compound	case	theory	remark	result
a-In–Ga–Zn–O with cation ratio In:Ga:Zn = 5:1:3	O atom (bonded to 2 In and 2 Zn; 3.09 Å from the defect) at an O vacancy holding one H (charge -1; as H on metal; the missing O was bonded to 1 In, 1 Ga and 1 Zn; nearest metals Zn at 1.5 Å, In at 2.1 Å, Ga at 2.5 Å, Zn at 3.3 Å and Zn at 3.4 Å)	LAK on r²SCAN geometries	such values missed their lab check; a learned potential made the glass; it may ionize in a larger cell; metals trap two of the electrons, and in HSE06 such forms are almost never as stable as charge +1	quadrupole coupling C_Q of ¹⁷O -0.80 MHz
a-In–Ga–Zn–O with cation ratio In:Ga:Zn = 1:3:2	O atom (bonded to 2 Ga and 1 Zn; 2.06 Å from the defect) at an O vacancy holding two H (charge +2; as one H on metal and a hydroxyl; the missing O was bonded to 1 Ga and 3 Zn; nearest metals Zn at 1.8 Å, Zn at 1.9 Å, Ga at 2.2 Å, Zn at 2.9 Å and Ga at 3.3 Å)	r²SCAN	such values missed their lab check; a learned potential made the glass	quadrupole coupling C_Q of ¹⁷O 4.71 MHz; field-gradient asymmetry η 0.44
a-InGaO (In:Ga = 1:2)	O atom (bonded to 3 Ga; 3.85 Å from the defect) at interstitial H (charge -1; as H on metal; nearest metals Ga at 1.7 Å, In at 2.1 Å, Ga at 2.5 Å, Ga at 3.1 Å and Ga at 3.4 Å)	LAK on r²SCAN geometries	such values missed their lab check; a learned potential made the glass; usually not the lowest form at this charge	quadrupole coupling C_Q of ¹⁷O 5.59 MHz
a-In–Ga–Zn–O with cation ratio In:Ga:Zn = 1:1:4	O atom (bonded to 1 In and 3 Zn; 3.97 Å from the defect) at interstitial H (charge -1; as a hydroxyl; nearest metals Zn at 2.5 Å, Zn at 2.5 Å, Zn at 2.5 Å, Zn at 2.8 Å and Ga at 3.2 Å)	r²SCAN	such values missed their lab check; a learned potential made the glass; it may ionize in a larger cell; metals trap two of the electrons, and in HSE06 such forms are almost never as stable as charge +1	quadrupole coupling C_Q of ¹⁷O -2.39 MHz; field-gradient asymmetry η 0.58
amorphous In-Ga oxide (In:Ga = 3:1)	O atom (bonded to 1 In and 2 Ga at 1.88 to 2.11 Å), defect-free, quenched sample 6	HSE06 on r²SCAN geometries	such values missed their lab check; a learned potential made the glass	quadrupole coupling C_Q of ¹⁷O 3.07 MHz
a-In–Ga–Zn–O with cation ratio In:Ga:Zn = 3:1:1	O atom (bonded to 2 In and 1 Zn; 2.61 Å from the defect) at an O vacancy holding two H (charge 0; as two H on metals; the missing O was bonded to 2 In and 1 Ga; nearest metals In at 1.8 Å, Ga at 2.0 Å, In at 2.9 Å, Zn at 3.1 Å and In at 3.3 Å)	r²SCAN	such values missed their lab check; a learned potential made the glass; includes a lasting rearrangement of the glass	quadrupole coupling C_Q of ¹⁷O 3.40 MHz; field-gradient asymmetry η 0.89
a-In–Ga–Zn–O with cation ratio In:Ga:Zn = 4:1:1	O atom (bonded to 3 In; 3.92 Å from the defect) at interstitial H (charge +1; as a hydroxyl; nearest metals Ga at 2.6 Å, In at 2.6 Å, In at 2.8 Å, In at 3.0 Å and In at 3.3 Å)	r²SCAN	such values missed their lab check; a learned potential made the glass; the structure isn't a minimum in HSE06; includes a lasting rearrangement of the glass	quadrupole coupling C_Q of ¹⁷O -3.20 MHz; field-gradient asymmetry η 0.86
a-InZnO (In:Zn = 1:1)	O atom (bonded to 3 Zn; to 1 In and 3 Zn without the defect; 2.26 Å from the defect) at an O vacancy (charge +2; the missing O was bonded to 1 In and 2 Zn; nearest metals Zn at 2.0 Å, In at 2.1 Å, Zn at 2.4 Å, Zn at 3.4 Å and Zn at 3.4 Å)	HSE06 on r²SCAN geometries	such values missed their lab check; a learned potential made the glass; includes a lasting rearrangement of the glass	quadrupole coupling C_Q of ¹⁷O 3.17 MHz